{"formula": "KHg4F5", "sg": "I4/mmm", "xc": "r²SCAN", "density [g/cm³]": 8.50, "energy above competing phases [meV/atom]": 126, "cohesive energy [eV/atom]": 2.26}
{"formula": "Mn5Cl8", "sg": "P-3m1", "xc": "r2SCAN+U+rVV10", "density [g/cm³]": 3.12, "energy above competing phases [meV/atom]": 75}
{"formula": "Ba2TiReO6", "sg": "R-3m", "case": "transition: Néel", "xc": "PBE linear response", "Curie-Weiss temperature by linear response [K]": -1185, "magnon bandwidth by linear response [meV]": 190}
{"formula": "CaAlGeH", "sg": "P3m1", "xc": "GGA-PBE", "density [g/cm³]": 3.26, "energy above competing phases [meV/atom]": 1, "cohesive energy [eV/atom]": 3.29}
{"formula": "LaOsPO", "sg": "P4/nmm", "xc": "r²SCAN", "energy of formation [eV per atom]": -2.09}
{"formula": "Rb2Hg2PdCl8", "sg": "C2/m", "xc": "HSEsol", "theoretical band gap [eV]": 3.43}
{"formula": "Cu2VO4", "sg": "I41/amd", "xc": "r²SCAN", "volume [Å³ per atom]": 11.2}
{"formula": "KCaPd2H6", "sg": "Fm-3m", "xc": "r²SCAN", "volume [Å³ per atom]": 10.4}
{"formula": "SrPdO2", "sg": "P4/mmm", "xc": "HSE", "theoretical least direct gap [eV]": 1.86, "density [g/cm³]": 6.68, "energy above competing phases [meV/atom]": 65}
{"formula": "chromium(III) oxyhydroxide", "sg": "Pnnm", "xc": "r²SCAN", "theoretical band gap [eV]": 2.44, "observed": "CrO2H (phase not stated): optical gap = 3.0 eV (n-type inner layer of passive film on Cr, pH 8.5 buffer, photocurrent spectroscopy)"}
{"formula": "uranium(IV) oxysulfide", "sg": "P4/nmm", "xc": "r²SCAN", "density [g/cm³]": 9.50, "cohesive energy [eV/atom]": 6.55, "states at Fermi level [per eV per atom]": 0.289, "observed": "density = 9.6 g/cm³ (X-ray)"}
{"formula": "Ba2CoO3", "sg": "P4/nmm", "xc": "r2SCAN+U", "net moment [μB per atom]": 0.00}